First-principles data

Compound  Symmetry  Case  Functional  Result  experimental value
La2Y2PSbBi2  P2/m  -2.4% biaxial strain in the (100) plane  GGA-PBEsol  lowest Γ-point phonon frequency excluding acoustic modes (imaginary reported as negative) 53.36 cm⁻¹  -
Zr2C  P-31m  -  r²SCAN  lowest Γ-point phonon frequency excluding acoustic modes (imaginary reported as negative) 72.08 cm⁻¹  -
Ti2WCu  P4/mmm  -  HSE  cell volume per atom 15 A^3/atom  -
BaInAu2Zn  I-4m2  -  HSE  calculated bandgap 0.0 eV  -
Ru2Ni  P-3m1  +2.4% biaxial strain in the (0001) plane  r²SCAN  cell volume per atom 13 A^3/atom  -
rock-salt CaO  Fm-3m  at 4 GPa  HSE  calculated minimum vertical band gap 5.720 eV  CaO (NaCl structure, Fm-3m) at ambient pressure: smallest direct gap 6.88 eV (2 K, at X)
Ni2CuZn5  I4/mmm  -  HSE  ΔEf -0.2 eV atom⁻¹  -
Mg2SnO4  Imma  -  r²SCAN  cell volume per atom 11 A^3/atom  -